DFT results

crystal	symmetry	system	functional	density of states within about 0.4 eV of the Fermi level [states/eV per atom]
Zr3PtPd2Zn3	#157	Ag at the Pd position, 1 in 6	DFT (LDA)	0.743